Al4Ba7Ge9 in Fmm2 (DFT-r2SCAN optimised structure, c_0 < a_0 < b_0) was studied in r2SCAN + spin-orbit coupling, where its product ρλ of resistivity and mean free path (constant mean free path, along a) equals 121 ×10⁻¹⁶ Ω m², its product ρλ of resistivity and mean free path (constant mean free path, along b) equals 110 ×10⁻¹⁶ Ω m², its product ρλ of resistivity and mean free path (constant mean free path, along c) equals 32.8 ×10⁻¹⁶ Ω m² and its product ρλ of resistivity and mean free path (constant mean free path, from the conductivity's mean over directions) equals 62.7 ×10⁻¹⁶ Ω m².

NiPRh in P4/nmm (r2SCAN lattice parameters and atomic positions) was studied in r2SCAN + spin-orbit coupling, where its product ρλ of resistivity and mean free path (constant mean free path, along a) equals 30.1 ×10⁻¹⁶ Ω m², its product ρλ of resistivity and mean free path (constant mean free path, along c) equals 34.5 ×10⁻¹⁶ Ω m² and its product ρλ of resistivity and mean free path (constant mean free path, from the conductivity's mean over directions) equals 31.5 ×10⁻¹⁶ Ω m².

Within HSE06, SrPd5 in P6/mmm (remark: not checked against measurements; this method has a lower state, which isn't used) is found to have a product ρλ of resistivity and mean free path (constant mean free path, along a) of 14.4 ×10⁻¹⁶ Ω m², a product ρλ of resistivity and mean free path (constant mean free path, along c) of 7.91 ×10⁻¹⁶ Ω m² and a product ρλ of resistivity and mean free path (constant mean free path, averaged over directions) of 11.3 ×10⁻¹⁶ Ω m².

HfOsSi in Ima2 (r2SCAN structure, axes c < a < b) was studied in r2SCAN + spin-orbit coupling, where its product ρλ of resistivity and mean free path (constant mean free path, along a) equals 17.5 ×10⁻¹⁶ Ω m², its product ρλ of resistivity and mean free path (constant mean free path, along b) equals 70.7 ×10⁻¹⁶ Ω m², its product ρλ of resistivity and mean free path (constant mean free path, along c) equals 58.9 ×10⁻¹⁶ Ω m² and its product ρλ of resistivity and mean free path (constant mean free path, from the conductivity's mean over directions) equals 34.0 ×10⁻¹⁶ Ω m².

Within r2SCAN + spin-orbit coupling, Pd5As in C2/m (r2SCAN structure, axes a < b < c) is found to have a product ρλ of resistivity and mean free path (constant mean free path, from the conductivity's mean over directions) of 16.0 ×10⁻¹⁶ Ω m².

Within r2SCAN, α-molybdenum digermanide (at the r2SCAN equilibrium geometry, lattice constants ordered b < a < c) is found to have a product ρλ of resistivity and mean free path (constant mean free path, along a) of 105 ×10⁻¹⁶ Ω m², a product ρλ of resistivity and mean free path (constant mean free path, along b) of 88.9 ×10⁻¹⁶ Ω m², a product ρλ of resistivity and mean free path (constant mean free path, along c) of 102 ×10⁻¹⁶ Ω m² and a product ρλ of resistivity and mean free path (constant mean free path, from the conductivity's mean over directions) of 98.0 ×10⁻¹⁶ Ω m².

LuNiC2 in Amm2 was studied in RPBE (remark: not checked against measurements; the lattice has imaginary phonons at 295 K in one or more functionals), where its product ρλ of resistivity and mean free path (constant mean free path, along a) equals 10.3 ×10⁻¹⁶ Ω m², its product ρλ of resistivity and mean free path (constant mean free path, along b) equals 34.4 ×10⁻¹⁶ Ω m², its product ρλ of resistivity and mean free path (constant mean free path, along c) equals 62.3 ×10⁻¹⁶ Ω m² and its product ρλ of resistivity and mean free path (constant mean free path, averaged over directions) equals 21.1 ×10⁻¹⁶ Ω m².

WC-type tantalum(III) nitride was studied in LAK (remark: not checked against measurements), where its product ρλ of resistivity and mean free path (constant mean free path, along a) equals 241 ×10⁻¹⁶ Ω m², its product ρλ of resistivity and mean free path (constant mean free path, along c) equals 515 ×10⁻¹⁶ Ω m² and its product ρλ of resistivity and mean free path (constant mean free path, averaged over directions) equals 293 ×10⁻¹⁶ Ω m².

Ni3Sn in Pmmn (a < b setting) was studied in r2SCAN + spin-orbit coupling (remark: not checked against measurements), where its product ρλ of resistivity and mean free path (constant mean free path, along a) equals 8.90 ×10⁻¹⁶ Ω m², its product ρλ of resistivity and mean free path (constant mean free path, along b) equals 13.1 ×10⁻¹⁶ Ω m², its product ρλ of resistivity and mean free path (constant mean free path, along c) equals 9.65 ×10⁻¹⁶ Ω m² and its product ρλ of resistivity and mean free path (constant mean free path, averaged over directions) equals 10.3 ×10⁻¹⁶ Ω m².

Within PBEsol, Lu5NiPb3 in P63/mcm (r2SCAN lattice parameters and atomic positions) is found to have a product ρλ of resistivity and mean free path (constant mean free path, along a) of 28.5 ×10⁻¹⁶ Ω m², a product ρλ of resistivity and mean free path (constant mean free path, along c) of 15.4 ×10⁻¹⁶ Ω m² and a product ρλ of resistivity and mean free path (constant mean free path, from the conductivity's mean over directions) of 22.2 ×10⁻¹⁶ Ω m².

Within TASK, LiNi2Sn in Fm-3m (remark: not checked against measurements; the lattice has imaginary phonons at 295 K in one or more functionals) is found to have a product ρλ of resistivity and mean free path (constant mean free path) of 7.33 ×10⁻¹⁶ Ω m².

BaP2Ru2 in I4/mmm (r2SCAN lattice parameters and atomic positions) was studied in PBEsol, where its product ρλ of resistivity and mean free path (constant mean free path, along a) equals 20.8 ×10⁻¹⁶ Ω m², its product ρλ of resistivity and mean free path (constant mean free path, along c) equals 31.4 ×10⁻¹⁶ Ω m² and its product ρλ of resistivity and mean free path (constant mean free path, from the conductivity's mean over directions) equals 23.5 ×10⁻¹⁶ Ω m².